According to r2SCAN + SOC, Rb₂GeF₆ (P3̄m1) has an energy separation of the spin-split valence bands of 0.00 meV, a spin-splitting parameter α of the valence band of 0.00 eV Å, a spin-orbit-induced spin splitting in the conduction band of 0.00 meV and a conduction-band spin-splitting coefficient α of 0.00 eV Å.

According to r²SCAN, AmNi2GeP (I4mm) has an Am 6d PDOS at EF (states/eV/Am atom) of 0.48, an Am 5f PDOS at EF (states/eV/Am atom) of 1.03, a Ni 3d PDOS at EF (states/eV/Ni atom) of 0.64, a Ge 4s PDOS at EF (states/eV/Ge atom) of 0.042, a Ge 4p PDOS at EF (states/eV/Ge atom) of 0.31 and a P 3p PDOS at EF (states/eV/P atom) of 0.23.